1. wurtzite AlN, substitutional cobalt impurity at the aluminum site (CoAl), charge +1, spin 5/2, about C3v symmetry, nucleus: Al with 4 N at 1.88 to 1.92 Å, 3.13 Å from the atom with the most spin, mean of 6 alike: hybrid DFT (HSE06) (remark: the isotropic part lacks core polarization) aluminum-27 A-tensor principal value closest to zero 0.07 MHz, intermediate-magnitude principal component of A(²⁷Al) 0.42 MHz, largest-magnitude principal value of the ²⁷Al hyperfine tensor 2.68 MHz